formula & system & method & remark & result \\
\hline
amorphous In-Ga-O with In:Ga = 1:5 & O atom (bonded to 3 Ga; 3.58 Å from the defect) at an O vacancy holding one H (charge -1; as H on metal; the missing O was bonded to 3 Ga; nearest metals Ga at 1.8 Å, Ga at 1.8 Å, Ga at 2.0 Å, Ga at 3.3 Å and Ga at 3.6 Å) & HSE06 on r²SCAN geometries & such values missed their lab check; a learned potential made the glass; metals trap two of the electrons, and in HSE06 such forms are almost never as stable as charge +1 & ¹⁷O quadrupole coupling constant (C_Q) 7.12 MHz \\
amorphous Ga-Zn-O with Ga:Zn = 2:1 & O atom (bonded to 2 Ga and 1 Zn; 3.35 Å from the defect) at interstitial H (charge +1; as a hydroxyl; nearest metals Ga at 2.5 Å, Ga at 2.6 Å, Ga at 2.7 Å, Zn at 2.9 Å and Ga at 2.9 Å) & r2SCAN & such values missed their lab check; a learned potential made the glass; includes a lasting rearrangement of the glass & ¹⁷O quadrupole coupling constant (C_Q) 5.22 MHz; ηQ 0.48 \\
amorphous In-Ga-Zn-O (In:Ga:Zn = 1:3:6) & O atom (bonded to 3 In and 1 Zn; 3.42 Å from the defect) at interstitial H (charge -1; as H on metal; nearest metals Zn at 1.6 Å, Zn at 1.8 Å, Ga at 2.5 Å, Zn at 3.1 Å and In at 3.2 Å) & HSE06 on r²SCAN geometries & such values missed their lab check; a learned potential made the glass; usually not the lowest form at this charge & ¹⁷O quadrupole coupling constant (C_Q) 4.15 MHz \\
amorphous Ga-Zn oxide (Ga:Zn = 5:1) & O atom (bonded to 3 Ga; 2.87 Å from the defect) at an O vacancy (charge 0; the missing O was bonded to 2 Ga and 1 Zn; nearest metals Ga at 1.6 Å, Ga at 1.6 Å, Zn at 2.3 Å, Ga at 2.9 Å and Ga at 3.2 Å) & LAK on r²SCAN geometries & such values missed their lab check; a learned potential made the glass & ¹⁷O quadrupole coupling constant (C_Q) 5.79 MHz \\
amorphous In-Ga oxide (In:Ga = 1:2) & O atom (bonded to 1 In and 2 Ga at 1.87 to 2.12 Å), defect-free, quenched sample 3 & r²SCAN with semicore states & such values missed their lab check; a learned potential made the glass & ¹⁷O quadrupole coupling constant (C_Q) 6.03 MHz \\
amorphous In-Ga oxide (In:Ga = 1:1) & O atom (bonded to 2 In and 1 Ga; 2.37 Å from the defect) at an O vacancy holding one H (charge +1; as H on metal; the missing O was bonded to 2 In and 2 Ga; nearest metals Ga at 1.6 Å, In at 2.2 Å, In at 2.3 Å, Ga at 2.6 Å and Ga at 3.6 Å) & r2SCAN & such values missed their lab check; a learned potential made the glass & ¹⁷O quadrupole coupling constant (C_Q) 4.81 MHz; ηQ 0.14 \\
amorphous In-Ga-Zn-O (In:Ga:Zn = 2:1:3) & O atom (bonded to 1 In and 2 Zn at 1.91 to 2.02 Å), pristine, quenched model 5 & LAK on r²SCAN geometries & such values missed their lab check; a learned potential made the glass & ¹⁷O quadrupole coupling constant (C_Q) 4.33 MHz \\
amorphous In-Ga-O with In:Ga = 2:1 & O atom (bonded to 3 In and 1 Ga; 3.58 Å from the defect) at an O vacancy (charge +2; the missing O was bonded to 2 In and 2 Ga; nearest metals In at 1.8 Å, Ga at 2.1 Å, In at 2.2 Å, Ga at 2.6 Å and Ga at 3.4 Å) & r2SCAN & such values missed their lab check; a learned potential made the glass; includes a lasting rearrangement of the glass & ¹⁷O quadrupole coupling constant (C_Q) -1.72 MHz; ηQ 0.79 \\
amorphous In-Ga-Zn-O (In:Ga:Zn = 1:2:1) & O atom (bonded to 1 In and 2 Ga; 3.94 Å from the defect) at an O vacancy holding one H (charge -1; as H on metal; the missing O was bonded to 1 In, 1 Ga and 1 Zn; nearest metals Zn at 1.7 Å, Ga at 1.9 Å, In at 2.6 Å, Ga at 3.0 Å and Ga at 3.4 Å) & LAK on r²SCAN geometries & such values missed their lab check; a learned potential made the glass; it may ionize in a larger cell; metals trap two of the electrons, and in HSE06 such forms are almost never as stable as charge +1 & ¹⁷O quadrupole coupling constant (C_Q) 5.19 MHz \\
amorphous In-Ga-Zn-O (In:Ga:Zn = 3:2:1) & O atom (bonded to 2 In and 1 Ga at 1.83 to 2.18 Å), pristine, quenched model 3 & LAK on r²SCAN geometries & such values missed their lab check; a learned potential made the glass & ¹⁷O quadrupole coupling constant (C_Q) 4.06 MHz \\
amorphous In-Ga-Zn oxide (In:Ga:Zn = 2:3:1) & O atom (bonded to 2 In, 1 Ga and 1 Zn at 1.83 to 2.22 Å), defect-free, quenched sample 8 & LAK on r²SCAN geometries & such values missed their lab check; a learned potential made the glass; the sign means little, as η is near 1 & ¹⁷O quadrupole coupling constant (C_Q) 2.33 MHz \\
amorphous In-Zn-O with In:Zn = 2:1 & O atom (bonded to 4 In; 3.13 Å from the defect) at an O vacancy (charge 0; the missing O was bonded to 3 In; nearest metals In at 1.3 Å, In at 1.7 Å, In at 3.4 Å, Zn at 3.5 Å and In at 3.5 Å) & r2SCAN & such values missed their lab check; a learned potential made the glass; the structure isn't a minimum in HSE06; it may ionize in a larger cell; includes a lasting rearrangement of the glass & ¹⁷O quadrupole coupling constant (C_Q) 2.49 MHz; ηQ 0.55 \\
amorphous In-Ga-Zn-O (In:Ga:Zn = 1:4:1) & O atom (bonded to 1 In and 2 Ga; 3.76 Å from the defect) at interstitial H (charge +1; as a hydroxyl; nearest metals Ga at 2.4 Å, Ga at 2.4 Å, Ga at 2.8 Å, Zn at 2.9 Å and Ga at 3.0 Å) & LAK on r²SCAN geometries & such values missed their lab check; a learned potential made the glass & ¹⁷O quadrupole coupling constant (C_Q) 5.81 MHz \\
amorphous Ga-Zn-O with Ga:Zn = 1:1 & O atom (bonded to 2 Ga and 1 Zn; 2.82 Å from the defect) at interstitial H (charge -1; as a hydroxyl; nearest metals Zn at 2.4 Å, Zn at 2.5 Å, Ga at 2.6 Å, Ga at 2.8 Å and Zn at 3.0 Å) & HSE06 on r²SCAN geometries & such values missed their lab check; a learned potential made the glass; metals trap two of the electrons; includes a lasting rearrangement of the glass & ¹⁷O quadrupole coupling constant (C_Q) 4.96 MHz \\
amorphous In-Ga-Zn oxide (In:Ga:Zn = 5:1:6) & O atom (bonded to 2 In and 2 Zn; 3.15 Å from the defect) at an O vacancy (charge +2; the missing O was bonded to 4 Zn; nearest metals Zn at 2.0 Å, Zn at 2.1 Å, Zn at 2.1 Å, Zn at 2.3 Å and Ga at 3.3 Å) & HSE06 on r²SCAN geometries & such values missed their lab check; a learned potential made the glass & ¹⁷O quadrupole coupling constant (C_Q) -1.88 MHz \\
InGaZnO4 (amorphous) & O atom (bonded to 2 In and 2 Zn; 2.49 Å from the defect) at an O vacancy holding one H (charge -1; as H on metal; the missing O was bonded to 1 In and 2 Ga; nearest metals Ga at 1.7 Å, Ga at 1.8 Å, In at 2.4 Å, Zn at 2.8 Å and Zn at 3.2 Å) & r2SCAN & such values missed their lab check; a learned potential made the glass; metals trap two of the electrons, and in HSE06 such forms are almost never as stable as charge +1 & ¹⁷O quadrupole coupling constant (C_Q) 1.84 MHz; ηQ 0.45 \\
amorphous In-Ga-Zn-O (In:Ga:Zn = 1:1:2) & O atom (bonded to 1 In, 1 Ga and 2 Zn; 3.20 Å from the defect) at an O vacancy (charge 0; the missing O was bonded to 2 In and 2 Zn; nearest metals Zn at 1.6 Å, In at 1.9 Å, In at 2.4 Å, Zn at 2.6 Å and Ga at 3.3 Å) & HSE06 on r²SCAN geometries & such values missed their lab check; a learned potential made the glass & ¹⁷O quadrupole coupling constant (C_Q) 4.08 MHz \\
amorphous In-Zn-O with In:Zn = 5:1 & O atom (bonded to 3 In and 1 Zn; to 2 In and 2 Zn without the defect; 3.41 Å from the defect) at interstitial H (charge -1; as a hydroxyl; nearest metals Zn at 2.3 Å, Zn at 2.6 Å, In at 2.7 Å, In at 2.7 Å and In at 3.0 Å) & r2SCAN & such values missed their lab check; a learned potential made the glass; it may ionize in a larger cell; metals trap two of the electrons, and in HSE06 such forms are almost never as stable as charge +1; includes a lasting rearrangement of the glass & ¹⁷O quadrupole coupling constant (C_Q) 3.54 MHz; ηQ 0.43 \\
amorphous In-Zn-O with In:Zn = 1:3 & O atom (bonded to 1 In and 3 Zn; 3.24 Å from the defect) at an O vacancy holding two H (charge 0; as two H on metals; the missing O was bonded to 4 Zn; nearest metals Zn at 1.7 Å, Zn at 2.0 Å, Zn at 2.5 Å, Zn at 3.1 Å and Zn at 3.4 Å) & HSE06 on r²SCAN geometries & such values missed their lab check; a learned potential made the glass; includes a lasting rearrangement of the glass & ¹⁷O quadrupole coupling constant (C_Q) -1.93 MHz \\
Ga2O3 (amorphous) & O atom (bonded to 3 Ga; 2.48 Å from the defect) at an O vacancy holding one H (charge +1; as H on metal; the missing O was bonded to 3 Ga; nearest metals Ga at 1.9 Å, Ga at 2.1 Å, Ga at 2.1 Å, Ga at 3.0 Å and Ga at 3.2 Å) & HSE06 on r²SCAN geometries & such values missed their lab check; a learned potential made the glass & ¹⁷O quadrupole coupling constant (C_Q) 4.61 MHz \\
amorphous In-Ga-O with In:Ga = 3:1 & O atom (bonded to 4 In; 3.04 Å from the defect) at an O vacancy (charge 0; the missing O was bonded to 4 In; nearest metals In at 1.5 Å, In at 2.2 Å, In at 2.2 Å, In at 2.5 Å and In at 3.7 Å) & LAK on r²SCAN geometries & such values missed their lab check; a learned potential made the glass & ¹⁷O quadrupole coupling constant (C_Q) -1.90 MHz \\
amorphous In-Ga-Zn-O (In:Ga:Zn = 3:1:1) & O atom (bonded to 4 In; 3.06 Å from the defect) at interstitial H (charge -1; as a hydroxyl; nearest metals Ga at 2.5 Å, In at 2.6 Å, In at 2.6 Å, Ga at 2.6 Å and In at 3.1 Å) & HSE06 on r²SCAN geometries & such values missed their lab check; a learned potential made the glass; metals trap two of the electrons, and in HSE06 such forms are almost never as stable as charge +1 & ¹⁷O quadrupole coupling constant (C_Q) 1.56 MHz \\
amorphous Ga-Zn-O with Ga:Zn = 1:5 & O atom (bonded to 1 Ga and 3 Zn; 3.37 Å from the defect) at interstitial H (charge +1; as a hydroxyl; nearest metals Zn at 2.5 Å, Zn at 2.5 Å, Zn at 2.6 Å, Zn at 2.8 Å and Zn at 2.9 Å) & r2SCAN & such values missed their lab check; a learned potential made the glass; includes a lasting rearrangement of the glass & ¹⁷O quadrupole coupling constant (C_Q) -3.30 MHz; ηQ 0.23 \\
amorphous Ga-Zn-O with Ga:Zn = 1:2 & O atom (bonded to 1 Ga and 2 Zn; 2.57 Å from the defect) at an O vacancy (charge +2; the missing O was bonded to 2 Ga and 2 Zn; nearest metals Zn at 2.1 Å, Ga at 2.5 Å, Ga at 2.6 Å, Ga at 2.6 Å and Zn at 2.7 Å) & HSE06 on r²SCAN geometries & such values missed their lab check; a learned potential made the glass & ¹⁷O quadrupole coupling constant (C_Q) 5.32 MHz \\